Calculated properties

RuCoAl2 [Cmmm] by PBEsol => electrical resistivity at 300 K 9 μΩ·cm
PtPd [P63/mmc, no. 194] by r2SCAN => electrical resistivity at 300 K 17 μΩ·cm
Ti3Mo [Immm] by PBEsol => electrical resistivity at 300 K 48 μΩ·cm
TaW7 [P4/mmm] by r2SCAN => electrical resistivity at 300 K 5 μΩ·cm
fluorite-type PtSn2 [Fm-3m] by r2SCAN => electrical resistivity at 300 K 12 μΩ·cm
MgSc4C2S [P-6m2, no. 187] by PBEsol => electrical resistivity at 300 K 37 μΩ·cm
HfIrSi2 [Pmn21, no. 31] by r2SCAN => electrical resistivity at 300 K 83 μΩ·cm
Zr3Cu [P4/mmm, no. 123] by r2SCAN => electrical resistivity at 300 K 47 μΩ·cm
SrTaN2 [R-3m] by PBEsol => electrical resistivity at 300 K 36 μΩ·cm
SrGa3Al4 [P4/mmm, no. 123] by r2SCAN => electrical resistivity at 300 K 18 μΩ·cm
Ba2P [I41/amd, no. 141] by r2SCAN (remark: doubtful) => electrical resistivity at 300 K 100 μΩ·cm
IrCuAl2 [Cmme, no. 67] by PBEsol (remark: doubtful) => electrical resistivity at 300 K 26 μΩ·cm